DFT results

compound & space group & system & theory & remark & result \\
\hline
hexagonal Zr$_5$AlSn$_3$ & P6$_3$/mcm & - & WC & - & calculated energy band gap 0.0 eV \\
rhombohedral Cd$_5$SeTe$_4$ & R3m & Bi$_{\mathrm{Te}}$ defect (site 1 of 4), 1 in 16 & DFT (PBE) & doubtful: the moment doesn't fit the electron count, so bands are partly filled on this k-mesh & total spin moment per cell 0.556 Bohr magnetons; maximum atom-resolved spin moment 0.116 Bohr magnetons \\
ferroelectric LiTaO$_3$(11$\bar{2}$0) & - & 7.8 Å film & DFT (LDA) & - & EA 4.3 eV \\
hexagonal TaCr$_2$(10$\bar{1}$0) & P6$_3$/mmc & 4.2 Å film & DFT (PBEsol) & doubtful & average nearest-neighbour interatomic distance 2.365 Å; z$_{max}$ − z$_{min}$ of the slab's atomic positions 2.460 Å; minimum interatomic distance 2.145 Å \\